Within r²SCAN+rVV10, WTeSe on WSi2N4 is found to have a binding energy Eb of 19.51 meV Å⁻², a d_interlayer of 3.408 angstrom and an interfacial dipole of 0.094 eV. CuAlTe₂(001) deposited on PbZrO₃(001) was studied in r²SCAN+rVV10 with HSE06 band edges, where its VBO (film relative to the substrate) equals 0.02 eV and its CBO (film relative to the substrate) equals -1.40 eV.